Simulation summary

theta-aluminium oxide [C2/m, monoclinic], hydrogen interstitial migration, path: the lowest for long-range travel along one line, charge -1; r²SCAN (remark: not checked against measurements); migration energy Em at ΔV/V0 = -1.5% (hydrostatic): 1.341 eV; migration energy Em at ΔV/V0 = +1.5% (hydrostatic): 1.319 eV; migration energy at -2% biaxial strain in the (001) plane: 1.369 eV; migration energy at +2% biaxial strain in the (001) plane: 1.282 eV; diffusion barrier under uniaxial [100] loading, strain -1%: 1.229 eV; diffusion barrier under uniaxial [100] loading, strain +1%: 1.427 eV
Cl-covered cubic TaN(100) at a coverage of 10.4 Cl atoms/nm², starting from the clean surface, reaction 1/2 Cl2(g) → Cl(surface), 0.77 nm^2 surface supercell; rev-vdW-DF2//r²SCAN+rVV10 (remark: not checked against measurements; a rebuilt layer, which a real surface needn't reach; r2SCAN+rVV10's magnetism here may be an artefact; the slab may be too thin; the starting surface has a lower form); mean energy of reaction for building up this coverage from zero: -2.34 eV; mean reaction energy between 7.8 nm⁻² and this coverage: -1.77 eV
amorphous In-Ga-Zn oxide (In:Ga:Zn = 4:1:1), O atom (bonded to 3 In and 1 Zn at 1.95 to 2.25 Å), defect-free, quenched sample 1; r²SCAN with semicore states (remark: such values missed their lab check; a learned potential made the glass); C_Q(¹⁷O): -1.86 MHz
cristobalite-like germanium(IV) selenide [I4̄2d, tetragonal], Bᵢ defect; HSE (remark: a lower state may be missing; the guest may have taken a host atom's site; this method missed its lab check); most positive stable charge state: 2 e
cyclo[CCCHCHCH] adsorbed on δ-phase Ni₂Si(100) with Ni termination (axes b < a < c); rev-vdW-DF2; net QTAIM charge on the adsorbate: -1.67 e; change in work function due to adsorption of one adsorbate per 1.05 nm²: -0.32 eV; largest harmonic frequency of the adsorbed species: 3120 cm-1
single Cu adatom on In-substituted Ru(0001) (In in 1/4 of the top layer); r²SCAN+rVV10 (remark: not checked against measurements; the slab's magnetism may be an artefact; the added element's arrangement is assumed); Ed (hopping, easiest direction): 0.604 eV
antiperovskite Y₃TlC, relaxed using the r2SCAN functional; r²SCAN + spin-orbit coupling + Boltzmann transport with a constant mean free path (remark: not checked against measurements; its Fermi surface is small, so slight doping could change this greatly); [ρ(B) − ρ(0)]/ρ(0) (orbital, B ⊥ J, mean of three axes, Bλ = 100 T nm): 7.9 %; [ρ(B) − ρ(0)]/ρ(0) (orbital, B ⊥ J, mean of three axes, Bλ = 1000 T nm): 250 %; ordinary (orbital) longitudinal magnetoresistance averaged over three axes at a field–mean-free-path product of 100 T nm: 2.8 %; ordinary (orbital) longitudinal magnetoresistance averaged over three axes at a field–mean-free-path product of 1000 T nm: 17 %
rocksalt magnesium monoxide, Oᵢ defect, charge +1, spin 1/2, about C2h symmetry, nucleus: Mg with 6 O at 1.94 to 2.17 Å, 1.95 Å from the atom with the most spin, mean of 4 alike; HSE (remark: the isotropic part lacks core polarization); ²⁵Mg isotropic hyperfine coupling constant: 1.34 MHz; b(²⁵Mg) = (A∥ − a)/2: -0.28 MHz